- a-InGaZnO (In:Ga:Zn = 1:3:6), O atom (bonded to 2 Ga and 1 Zn; 3.66 Å from the defect) at an O vacancy with one H 2.3 Å away (charge -1; as H on metal; the missing O was bonded to 1 Ga and 3 Zn; the metals nearest to the vacant site are Ga at 1.5 Å, Zn at 1.7 Å, Zn at 1.7 Å, Zn at 2.6 Å and In at 3.4 Å): r2SCAN meta-GGA (remark: such values missed their lab check; a learned potential made the glass; metals trap two of the electrons, and in HSE06 such forms are almost never as stable as charge +1) ¹⁷O quadrupole coupling constant (C_Q) 4.59 MHz, η (EFG) 0.52
- non-crystalline In-Ga oxide of metal composition In:Ga = 1:5, O atom (bonded to 3 Ga; 3.04 Å from the defect) at an O vacancy holding one H (charge -1; as H on metal; the missing O was bonded to 1 In and 2 Ga; nearest metals Ga at 1.6 Å, In at 1.7 Å, Ga at 2.2 Å, Ga at 3.3 Å and In at 3.4 Å): r2SCAN meta-GGA (remark: such values missed their lab check; a learned potential made the glass; metals trap two of the electrons, and in HSE06 such forms are almost never as stable as charge +1; includes a lasting rearrangement of the glass) ¹⁷O quadrupole coupling constant (C_Q) 5.38 MHz, η (EFG) 0.86
- a-InGaZnO (In:Ga:Zn = 3:2:1), O atom (bonded to 2 In, 1 Ga and 1 Zn at 1.86 to 2.48 Å), defect-free, melt-quenched sample 8: HSE06 on r2SCAN geometries (remark: such values missed their lab check; a learned potential made the glass; the sign means little, as η is near 1) ¹⁷O quadrupole coupling constant (C_Q) 3.98 MHz
- a-InGaZnO (In:Ga:Zn = 10:1:1), O atom (bonded to 3 In; to 3 In and 1 Zn without the defect; 2.74 Å from the defect) at an O vacancy holding one H (charge -1; as H on metal; the missing O was bonded to 3 In; nearest metals In at 1.8 Å, In at 2.2 Å, In at 2.2 Å, In at 2.9 Å and In at 3.6 Å): LAK on r2SCAN geometries (remark: such values missed their lab check; a learned potential made the glass; it may ionize in a larger cell; metals trap two of the electrons, and in HSE06 such forms are almost never as stable as charge +1) ¹⁷O quadrupole coupling constant (C_Q) 2.84 MHz
- a-InGaZnO (In:Ga:Zn = 4:1:1), O atom (bonded to 3 In and 1 Zn; 3.31 Å from the defect) at an O vacancy (charge +2; the missing O was bonded to 2 In and 1 Ga; nearest metals In at 2.5 Å, Ga at 2.6 Å, In at 2.6 Å, In at 3.2 Å and In at 3.5 Å): LAK on r2SCAN geometries (remark: such values missed their lab check; a learned potential made the glass; the sign means little, as η is near 1) ¹⁷O quadrupole coupling constant (C_Q) 3.12 MHz
- amorphous In-Zn oxide (In:Zn = 2:1), O atom (bonded to 2 In and 1 Zn at 1.98 to 2.12 Å), defect-free, quenched sample 8: r2SCAN meta-GGA (remark: such values missed their lab check; a learned potential made the glass) ¹⁷O quadrupole coupling constant (C_Q) 4.46 MHz, η (EFG) 0.35
- non-crystalline In-Zn oxide of metal composition In:Zn = 5:1, O atom (bonded to 4 In at 2.10 to 2.29 Å), defect-free, melt-quenched sample 4: r2SCAN meta-GGA (remark: such values missed their lab check; a learned potential made the glass) ¹⁷O quadrupole coupling constant (C_Q) 3.34 MHz, η (EFG) 0.32
- a-InGaZnO (In:Ga:Zn = 1:1:2), O atom (bonded to 2 Ga and 1 Zn; 2.80 Å from the defect) at an O vacancy holding two H (charge +2; as one H on metal and a hydroxyl; the missing O was bonded to 1 Ga and 2 Zn; nearest metals Ga at 1.9 Å, Zn at 2.0 Å, Zn at 2.5 Å, Ga at 3.3 Å and Zn at 3.4 Å): LAK on r2SCAN geometries (remark: such values missed their lab check; a learned potential made the glass) ¹⁷O quadrupole coupling constant (C_Q) 4.85 MHz
- non-crystalline Ga-Zn oxide of metal composition Ga:Zn = 1:1, O atom (bonded to 2 Ga and 2 Zn at 1.87 to 2.21 Å), defect-free, melt-quenched sample 8: HSE06 on r2SCAN geometries (remark: such values missed their lab check; a learned potential made the glass; the sign means little, as η is near 1) ¹⁷O quadrupole coupling constant (C_Q) -2.22 MHz
- non-crystalline Ga-Zn oxide of metal composition Ga:Zn = 1:2, O atom (bonded to 2 Ga and 1 Zn; to 2 Ga and 2 Zn without the defect; 2.97 Å from the defect) at an O vacancy (charge 0; the missing O was bonded to 3 Ga and 1 Zn; nearest metals Ga at 1.6 Å, Ga at 1.7 Å, Ga at 2.1 Å, Zn at 2.4 Å and Ga at 3.1 Å): LAK on r2SCAN geometries (remark: such values missed their lab check; a learned potential made the glass) ¹⁷O quadrupole coupling constant (C_Q) 4.73 MHz
- amorphous In-Ga-Zn oxide (In:Ga:Zn = 5:1:6), O atom (bonded to 2 In and 2 Zn; 2.77 Å from the defect) at interstitial H (charge +1; as a hydroxyl; nearest metals In at 2.5 Å, In at 2.6 Å, In at 2.7 Å, Ga at 2.7 Å and Zn at 3.0 Å): LAK on r2SCAN geometries (remark: such values missed their lab check; a learned potential made the glass; the sign means little, as η is near 1) ¹⁷O quadrupole coupling constant (C_Q) 2.01 MHz
- amorphous In2O3, O atom (bonded to 4 In; 3.26 Å from the defect) at an O vacancy (charge 0; the missing O was bonded to 4 In; nearest metals In at 2.0 Å, In at 2.2 Å, In at 2.5 Å, In at 2.5 Å and In at 3.4 Å): r2SCAN meta-GGA (remark: such values missed their lab check; a learned potential made the glass; it may ionize in a larger cell) ¹⁷O quadrupole coupling constant (C_Q) 2.13 MHz, η (EFG) 0.31